SnPtS4 [Imma] / DFT-r2SCAN (remark: without LO-TO splitting) / highest zone-center phonon: 345 cm⁻¹
ReWSe3Te [P3m1, #156] / rVV10 (remark: without LO-TO splitting) / highest zone-center phonon: 282 cm⁻¹